| Compound | Symmetry | System | Method | Remark | Result |
|---|---|---|---|---|---|
| orthorhombic Hf₅ZrC₃N₃ | Amm2, No. 38 | - | GGA-PBEsol | - | density of electronic states g(E) within roughly 0.4 eV on either side of the Fermi level 0.222 states/eV per atom |
| tetragonal CoPtNi₂Al₄ | I4/mmm, No. 139 | neutral Pt-on-Ni antisite defect (Pt_{Ni}), 32-atom cell | GGA-PBEsol | - | density of electronic states g(E) within roughly 0.4 eV on either side of the Fermi level 0.491 states/eV per atom; spin polarisation near the Fermi level -11.38 %; total magnetic moment per cell 3.152 μ_B; largest on-site spin moment 0.699 μ_B |
| CaLaCo4As4 | P4/mmm | - | PET-OMat-S (machine-learned potential) | without LO-TO splitting | highest Γ-point phonon frequency 265 cm⁻¹ |
| hexagonal Zr₄SnC₂Sb (112̄0) | P6̄m2, No. 187 | 6.7 Å film | PET-OMat-S (machine-learned potential) | - | surface formation energy 1.69 J/m2 |
| LiTiSi₂O₆ clinopyroxene (110) | C2/c, No. 15 | 12.6 Å film | GGA-PBEsol | - | surface formation energy 0.89 J/m2 |
| tetragonal Nb₄NiPt₃Si₈ | I4̄2m, No. 121 | - | r²SCAN | - | density of electronic states g(E) within roughly 0.4 eV on either side of the Fermi level 0.470 states/eV per atom; enthalpy of mixing ΔH_mix from the P4/nmm end members NbNiSi₂ and NbPtSi₂ -4.278 meV per atom |
| tetragonal Ru₂RhAl₃ | P4/mmm, No. 123 | Ag substituting for Rh (Ag_{Rh}), 1 in 4 | r²SCAN | - | density of electronic states g(E) within roughly 0.4 eV on either side of the Fermi level 0.484 states/eV per atom |
| BaZn2GeSi | I4mm | neutral Si-on-Zn antisite, 25-atom cell | r²SCAN+SOC | - | density of electronic states g(E) within roughly 0.4 eV on either side of the Fermi level 0.261 states/eV per atom |
| Ta4NbCN4 | P3m1 | Mo substituting for Nb, 1 in 4 | HSE | doubtful: it includes the strain energy of another functional's geometry | substitution energy E_sub 0.42 eV |
| orthorhombic Nb₄VTl | Amm2, No. 38 | - | HISS+SOC | - | cell volume per atom 17.7 Å³ per atom |
| Cd5HgS2Se4 | P1 | - | r²SCAN | - | calculated bandgap energy 0.84 eV |
| Ga4P2SbAs | Pm | - | r²SCAN | - | average electron effective mass 0.10 m_0 |